DFT results

Formula; Case; Functional; Remark; Mean reaction energy per molecule [eV]; Reaction energy of putting back the most weakly held molecule [eV]
amorphous SiO2 with 4.1 OH per 100 Å² of surface; full inhibitor layer of butyltrihydroxysilane (bound by Si(nBu)(OH)3 + H* → SiC4H11O2* + H2O), lateral cell area 1.45 nm², 2.8 molecules per square nanometre; optB88-vdW//r2SCAN+rVV10; "r2SCAN+rVV10 missed its lab check on layers' densities and losses; one patch of a glass that a learned potential made; the slab has a lower form"; -1.00; -1.11
amorphous HfO2 with 6.7 OH per 100 Å² of surface; full inhibitor layer of butyl(dimethylamino)dimethylsilane (bound by SiMe2(nBu)(NMe2) + H* → SiC6H15* + C2H7N), lateral cell area 1.19 nm², 2.5 molecules per square nanometre; r2SCAN+rVV10; "this method missed its lab check on layers' densities and losses; one patch of a glass that a learned potential made"; -1.18; -0.97
bare Cu(111) surface; full inhibitor layer of butyltrihydroxysilane (bound by Si(nBu)(OH)3 → SiC4H11O3* + ½ H2), lateral cell area 1.48 nm², 5.4 molecules per square nanometre; rev-vdW-DF2//r2SCAN+rVV10; r2SCAN+rVV10 missed its lab check on layers' densities and losses; -1.04; -1.42
bare W(110) surface; full inhibitor layer of 1,2,4-triazole (bound by triazole → C2H3N3*), lateral cell area 1.48 nm², 2.7 molecules per square nanometre; RPBE//r2SCAN+rVV10; "r2SCAN+rVV10 missed its lab check on layers' densities and losses; sensitive to the site"; -2.91; -2.47
OH- and NH-terminated β-Si3N4(0001) (6.0 OH/nm², 6.0 NH/nm²); full inhibitor layer of (dimethylamino)trimethylsilane (bound by SiMe3(NMe2) + H* → SiC3H9* + C2H7N), lateral cell area 1.50 nm², 2.0 molecules per square nanometre; optB88-vdW//r2SCAN+rVV10; "r2SCAN+rVV10 missed its lab check on layers' densities and losses; the slab has a lower form"; -1.14; -1.32
amorphous Al2O3 with 7.2 OH per 100 Å² of surface; full inhibitor layer of (diethylamino)trimethylsilane (bound by SiMe3(NEt2) + H* → SiC3H9* + C4H11N), lateral cell area 1.11 nm², 2.7 molecules per square nanometre; optB88-vdW//r2SCAN+rVV10; "r2SCAN+rVV10 missed its lab check on layers' densities and losses; one patch of a glass that a learned potential made; the slab has a lower form; this layer may not form"; -1.16; -1.10
bare Ru(0001) surface; full inhibitor layer of benzaldehyde (bound by benzaldehyde → C7H5O* + ½ H2), lateral cell area 1.57 nm², 2.5 molecules per square nanometre; RPBE//r2SCAN+rVV10; r2SCAN+rVV10 missed its lab check on layers' densities and losses; -0.30; 0.37
amorphous TiO2 with 4.1 OH per 100 Å² of surface; full inhibitor layer of bis(dimethylamino)dimethylsilane (bound by SiMe2(NMe2)2 + H* → SiC4H12N* + C2H7N), lateral cell area 1.46 nm², 2.0 molecules per square nanometre; ωB97M-V//r2SCAN+rVV10; "r2SCAN+rVV10 missed its lab check on layers' densities and losses; one patch of a glass that a learned potential made"; -1.36; -1.17
hydroxylated monoclinic ZrO2(-111) with 4.5 bridging OH nm⁻²; full inhibitor layer of acetic acid (bound by AcOH + OH* → C2H3O2* + H2O), lateral cell area 1.33 nm², 4.5 molecules per square nanometre; r2SCAN+rVV10; this method missed its lab check on layers' densities and losses; -0.83; -0.29
bare Mo(110) surface; full inhibitor layer of imidazole (bound by imidazole → C3H3N2* + ½ H2), lateral cell area 1.54 nm², 5.9 molecules per square nanometre; rev-vdW-DF2//r2SCAN+rVV10; r2SCAN+rVV10 missed its lab check on layers' densities and losses; -1.69; -0.52
a-MoO3 surface (4.1 OH nm⁻²) representing the native oxide of molybdenum; full inhibitor layer of butylphosphonic acid (bound by BuPO3H2 + OH* → PC4H10O3* + H2O), lateral cell area 1.46 nm², 3.4 molecules per square nanometre; ωB97M-V//r2SCAN+rVV10; "r2SCAN+rVV10 missed its lab check on layers' densities and losses; one patch of a glass that a learned potential made; sensitive to the site; some protons have moved"; -0.79; -0.97
amorphous Ta2O5 with 4.7 OH per 100 Å² of surface; full inhibitor layer of aniline (bound by aniline + OH* → C6H6N* + H2O), lateral cell area 1.27 nm², 3.9 molecules per square nanometre; ωB97M-V//r2SCAN+rVV10; "r2SCAN+rVV10 missed its lab check on layers' densities and losses; one patch of a glass that a learned potential made; the full layer is unfavourable at 200 °C and 100 Pa; the slab has a lower form"; 0.06; 0.26